Simulation summary

initially bare Al(100), after adsorbing 18.9 Cl per nm², removal of one surface atom as AlCl2(g), 1.27 nm² cell / rev-vdW-DF2//r2SCAN+rVV10 (remark: not checked against measurements; a rebuilt layer, which a real surface needn't reach; an upper bound) / minimum removal energy over the sites sampled, any ligands coming from the surface 1.36 eV
initially bare Ru(0001), after adsorbing 15.9 Br per nm², removal of one surface atom as RuBr3(g), 0.76 nm² cell / RPBE//r2SCAN+rVV10 (remark: not checked against measurements; a rebuilt layer, which a real surface needn't reach; an upper bound) / minimum removal energy over the sites sampled, any ligands coming from the surface 0.30 eV
initially bare Si0.5Ge0.5(100), with buckled dimers (p(2×2)), after adsorbing 8.2 F per nm², removal of one surface atom as GeF4(g), periodic surface cell, 1.23 nm² in area / rev-vdW-DF2//r2SCAN+rVV10 (remark: not checked against measurements; a rebuilt layer, which a real surface needn't reach; an upper bound; one random arrangement of the alloy) / minimum removal energy over the sites sampled, any ligands coming from the surface 5.83 eV
initially bare Si(100), with buckled dimers (p(2×2)), after adsorbing 3.4 F per nm², removal of one surface atom as SiF2(g), 1.18 nm² cell / r2SCAN+rVV10 (remark: not checked against measurements; an upper bound) / minimum removal energy over the sites sampled, any ligands coming from the surface 4.81 eV
4H-SiC(0001), with one H on each top Si atom, after adsorbing 8.1 H per nm², removal of one surface atom as SiH4(g), 0.98 nm² cell / r2SCAN+rVV10 (remark: not checked against measurements; a rebuilt layer, which a real surface needn't reach; an upper bound; on the hexagonally stacked one of this polytype's two terraces) / minimum removal energy over the sites sampled, any ligands coming from the surface 2.58 eV
initially bare InP(110), after adsorbing 2.0 HCl per nm², removal of one surface atom as PCl3(g), 1.47 nm² cell / RPBE//r2SCAN+rVV10 (remark: not checked against measurements; an upper bound) / minimum removal energy over the sites sampled, any ligands coming from the surface 3.74 eV
F-substituted β-Si$_3$N$_4$(0001) (6.0 F/nm² and 6.0 NH/nm² before substitution, 2.7 N/nm² removed, 3 F added per N removed), removal of one surface atom as SiF4(g), periodic surface cell, 1.50 nm² in area / RPBE//r2SCAN+rVV10 (remark: not checked against measurements; a rebuilt layer, which a real surface needn't reach; an upper bound; this coverage is unstable against its neighbours, or a lower structure was missed) / minimum removal energy over the sites sampled, any ligands coming from the surface 1.78 eV
Br-covered Au(100) at a coverage of 5.9 Br atoms/nm², starting from the clean surface, removal of one surface atom as AuBr3(g), periodic surface cell, 1.34 nm² in area / r2SCAN+rVV10 (remark: not checked against measurements; an upper bound) / minimum removal energy over the sites sampled, any ligands coming from the surface 5.11 eV
F-covered TiN(100) at a coverage of 1.4 F atoms/nm², starting from the clean surface, removal of one surface atom as TiF(g), periodic surface cell, 0.71 nm² in area / RPBE//r2SCAN+rVV10 (remark: not checked against measurements; an upper bound) / minimum removal energy over the sites sampled, any ligands coming from the surface 6.90 eV
rearranged form of amorphous SiO2 with free OH, after adsorbing 5.5 HCl per nm², removal of one surface atom as H2O(g), 1.45 nm² cell / rev-vdW-DF2//r2SCAN+rVV10 (remark: not checked against measurements; a rebuilt layer, which a real surface needn't reach; an upper bound; one patch of a glass that a learned potential made) / minimum removal energy over the sites sampled, any ligands coming from the surface 0.63 eV
HF-adsorbed fluorinated w-ZnO(10$\bar{1}$0) (rearranged, with surface F, 1.5 HF/nm²), removal of one surface atom as ZnF2(g), periodic surface cell, 1.34 nm² in area / RPBE//r2SCAN+rVV10 (remark: not checked against measurements; a rebuilt layer, which a real surface needn't reach; an upper bound) / minimum removal energy over the sites sampled, any ligands coming from the surface 1.27 eV
rutile SnO$_2$(110) fluorinated to 4.7 terminal and 4.7 bridging F/nm² and then modified by replacing 2.3 O/nm² at 2 F per O removed, removal of one surface atom as SnF4(g), periodic surface cell, 1.29 nm² in area / HSE06//r2SCAN+rVV10 (remark: not checked against measurements; a rebuilt layer, which a real surface needn't reach; an upper bound; sensitive to the slab's thickness) / minimum removal energy over the sites sampled, any ligands coming from the surface 1.61 eV
surface obtained from bare rutile TiO$_2$(110) by removing 1.7 O per nm² and incorporating 2 F for every O lost, removal of one surface atom as TiF4(g), periodic surface cell, 1.15 nm² in area / RPBE//r2SCAN+rVV10 (remark: not checked against measurements; a rebuilt layer, which a real surface needn't reach; an upper bound; sensitive to the slab's thickness) / minimum removal energy over the sites sampled, any ligands coming from the surface 3.06 eV
Br-covered RuAl(110) at a coverage of 16.0 Br atoms/nm², starting from the clean surface, removal of one surface atom as RuBr4(g), periodic surface cell, 1.00 nm² in area / r2SCAN+rVV10 (remark: not checked against measurements; a rebuilt layer, which a real surface needn't reach; an upper bound; r2SCAN+rVV10's magnetism here may be an artefact) / minimum removal energy over the sites sampled, any ligands coming from the surface 3.30 eV
initially bare Cu(111), after adsorbing 6.1 N per nm², removal of one surface atom as Cu(g), 0.66 nm² cell / rev-vdW-DF2//r2SCAN+rVV10 (remark: not checked against measurements; a rebuilt layer, which a real surface needn't reach; an upper bound) / minimum removal energy over the sites sampled, any ligands coming from the surface 2.99 eV
Br-covered Mo(110) at a coverage of 14.3 Br atoms/nm², starting from the clean surface, removal of one surface atom as MoBr3(g), periodic surface cell, 0.84 nm² in area / rev-vdW-DF2//r2SCAN+rVV10 (remark: not checked against measurements; a rebuilt layer, which a real surface needn't reach; an upper bound) / minimum removal energy over the sites sampled, any ligands coming from the surface 1.37 eV